Calculated properties

crystal; symmetry; functional; bulk modulus K [GPa]
ZrSiC₂; P6₃mc, no. 186; PET-MAD-S 1.6 (machine-learned potential); 158